Simulation summary

When rhombohedral Nb₂W₅ (space group R3̄m, rhombohedral) (+0.5% (0001) biaxial strain) is calculated with HSE06 hybrid DFT, the electronic density of states near the Fermi level (within about 0.2 eV) is 0.354 states/eV per atom and the elastic strain energy is 1.235 meV/atom.

We ran DFT-LDA on NiAs-type niobium(II) sulfide and found that its electronic density of states near the Fermi level (within about 0.2 eV) is 0.647 states/eV per atom and its Fermi velocity averaged over the Fermi surface is 5.218 10⁵ m/s.